First-principles data

When a Ga atom (bonded to 4 O; to 5 O without the defect; 3.52 Å from the defect) at an O vacancy (charge 0; the missing O was bonded to 2 Ga; nearest metals Ga at 1.3 Å, Ga at 1.6 Å, Ga at 3.0 Å, Ga at 3.5 Å and Ga at 3.7 Å) in Ga2O3 in the amorphous phase is calculated with DFT (r2SCAN) (remark: not checked against measurements; a learned potential made the glass; includes a lasting rearrangement of the glass; with the core hole its sign may differ), the Ga 1s binding energy shift in the initial-state approximation, relative to the Ga mean in the pristine film is -0.26 eV and the Ga 1s binding energy shift without final-state effects, relative to the same atom in the absence of the defect is -0.26 eV.
When a Ga atom (bonded to 4 O; 3.96 Å from the defect) at interstitial H (charge -1; as H on metal; nearest metals In at 1.9 Å, In at 2.2 Å, Ga at 2.6 Å, Ga at 2.6 Å and Zn at 2.8 Å) in InGaZnO4 in the amorphous phase is calculated with DFT (r2SCAN) (remark: not checked against measurements; a learned potential made the glass; usually not the lowest form at this charge; without the cell's charged background, about 0.2 eV higher per unit of positive charge; with the core hole its sign may differ), the Ga 1s binding energy shift in the initial-state approximation, relative to the Ga mean in the pristine film is -0.24 eV and the Ga 1s binding energy shift without final-state effects, relative to the same atom in the absence of the defect is 0.06 eV.
We ran DFT (r2SCAN) on a Ga atom (bonded to 4 O; 2.93 Å from the defect) at interstitial H (charge +1; as a hydroxyl; nearest metals Ga at 2.3 Å, Zn at 2.4 Å, Ga at 2.5 Å, Ga at 2.9 Å and In at 3.3 Å) in amorphous phase of In-Ga-Zn-O with 2:1:2 cation stoichiometry (remark: not checked against measurements; a learned potential made the glass; includes a lasting rearrangement of the glass; without the cell's charged background, about 0.2 eV higher per unit of positive charge; with the core hole its sign may differ) and found that its Ga 1s binding energy shift in the initial-state approximation, relative to the Ga mean in the pristine film is 0.20 eV and its Ga 1s binding energy shift without final-state effects, relative to the same atom in the absence of the defect is 0.02 eV.
When a Ga atom (with a share of the trapped electrons; neighbours O at 1.88, 1.91 and 1.95 Å; nearest metal Ga at 2.56 Å; 1.7 Å from the defect) at an O vacancy (charge 0; the missing O was bonded to 1 In and 2 Ga; nearest metals Ga at 1.7 Å, Ga at 1.7 Å, In at 2.5 Å, In at 2.9 Å and Ga at 3.2 Å) in a-InGaO (In:Ga = 1:1) is calculated with DFT (r2SCAN) (remark: not checked against measurements; a learned potential made the glass; with the core hole its sign may differ), the Ga 1s binding energy shift in the initial-state approximation, relative to the Ga mean in the pristine film is -0.08 eV and the Ga 1s binding energy shift without final-state effects, relative to the same atom in the absence of the defect is 0.11 eV.
We ran DFT (r2SCAN) on a Ga atom (bonded to 4 O; 2.43 Å from the defect) at interstitial H (charge +1; as a hydroxyl; nearest metals Zn at 2.4 Å, Ga at 2.4 Å, In at 2.7 Å, Zn at 3.1 Å and In at 3.1 Å) in amorphous phase of In-Ga-Zn-O with 1:3:2 cation stoichiometry (remark: not checked against measurements; a learned potential made the glass; without the cell's charged background, about 0.2 eV higher per unit of positive charge; with the core hole its sign may differ) and found that its Ga 1s binding energy shift in the initial-state approximation, relative to the Ga mean in the pristine film is 0.23 eV and its Ga 1s binding energy shift without final-state effects, relative to the same atom in the absence of the defect is 0.08 eV.
We ran DFT (r2SCAN) on a Ga atom (neighbours O at 1.86, 1.88, 1.95 and 2.02 Å; H at 1.74 Å; nearest metal Ga at 2.86 Å; 1.63 Å from the defect) at an O vacancy holding two H (charge +2; as one H on metal and a hydroxyl; the missing O was bonded to 3 Ga; nearest metals Ga at 1.6 Å, Ga at 2.0 Å, Ga at 2.7 Å, Ga at 3.4 Å and Ga at 3.4 Å) in amorphous Ga-Zn oxide (Ga:Zn = 2:1) (remark: not checked against measurements; a learned potential made the glass; includes a lasting rearrangement of the glass; without the cell's charged background, about 0.2 eV higher per unit of positive charge; with the core hole its sign may differ) and found that its Ga 1s binding energy shift in the initial-state approximation, relative to the Ga mean in the pristine film is 0.61 eV and its Ga 1s binding energy shift without final-state effects, relative to the same atom in the absence of the defect is 0.18 eV.
When a Ga atom (bonded to 4 O; 2.19 Å from the defect) at interstitial H (charge -1; as a hydroxyl; nearest metals Ga at 2.2 Å, Zn at 2.2 Å, Ga at 2.5 Å, Zn at 2.6 Å and In at 3.1 Å) in amorphous phase of In-Ga-Zn-O with 4:2:3 cation stoichiometry is calculated with DFT (r2SCAN) (remark: not checked against measurements; a learned potential made the glass; metals trap two of the electrons, and in HSE06 such forms are almost never as stable as charge +1; includes a lasting rearrangement of the glass; without the cell's charged background, about 0.2 eV higher per unit of positive charge; with the core hole its sign may differ), the Ga 1s binding energy shift in the initial-state approximation, relative to the Ga mean in the pristine film is -0.15 eV and the Ga 1s binding energy shift without final-state effects, relative to the same atom in the absence of the defect is -0.49 eV.